Calculated properties

* near-interfacial V_O defect containing 2 added F atoms, m-HfO2(001) on a-SiO2, m-HfO2 side of interface 1, defect-interface separation 2.5 Å: HSE (remark: one site in one model; shallow levels aren't counted) favoured charge state with the Fermi level at the valence band edge of monoclinic HfO2 2 e, stable charge state for a Fermi level at the conduction band bottom of monoclinic HfO2 0.00 e